Simulation summary

- MgSiO3 [Pbcn]: DFT (r2SCAN) energy above hull 6 meV/atom, cohesive energy 6.04 eV/atom, density 3.10 g/cm³; vs observed: density 3.1 g/cm³ (protoenstatite, theoretical density)
- C14H16N2O2S [P-1]: r2SCAN+rVV10 elastic constant (C24) 10.6 GPa, elastic constant (C25) 0.0 GPa, elastic constant (C26) 0.5 GPa, elastic constant (C34) -1.4 GPa, elastic constant (C35) 1.2 GPa, elastic constant (C36) 0.0 GPa
- SrAu2S4O16 [Fddd]: DFT (r2SCAN) mean Bader charge (Sr) 1.78 e, mean Bader charge (Au) 1.32 e, mean Bader charge (S) 4.05 e, mean Bader charge (O) -1.29 e
- Pd6Mn2B [Fm-3m]: DFT (r2SCAN) colour CIELAB (L*) 83, colour CIELAB (a*) -1, colour CIELAB (b*) 3, colour CIELAB (C*) 3